{"compound": "monoclinic hafnium oxide", "system": "Mo_{i} center, charge -1, spin 1/2, about C1 symmetry, nucleus: O with 3 Hf at 2.12 to 2.17 Å and 1 Mo at 2.14 Å, 2.14 Å from the atom with the most spin", "method": "HSE06 hybrid DFT", "isotropic hyperfine parameter a for ¹⁷O [MHz]": -0.80, "¹⁷O axial hyperfine parameter b with A∥ = a + 2b [MHz]": -5.05, "oxygen-17 quadrupole coupling constant (QCC) [MHz]": 2.27, "quadrupole asymmetry parameter": 0.87, "local spin population from Voronoi analysis [electrons]": 0.041, "p-projected spin magnetization within the atom's PAW sphere [electrons]": 0.015}